When titanium niobium nitride (TiNb2N) (P4/nmm) (lattice fixed to that of HfNb2N) is calculated with DFT (r2SCAN) (remark: without LO-TO splitting), the highest-frequency Γ mode without LO–TO splitting is 610 1/cm.
When scandium yttrium gallium oxide (Sc6YGaO12) (R-3) is calculated with hybrid DFT (HSE06) (remark: without LO-TO splitting), the highest-frequency Γ mode without LO–TO splitting is 658 1/cm.